CuInTe2 (I-42d)
functional: rev-vdW-DF2
unit-cell edge length a: 6.252 Å
unit-cell edge length c: 12.551 Å
experimental value: a = 6.179, c = 12.365 Å (chalcopyrite, 298 K)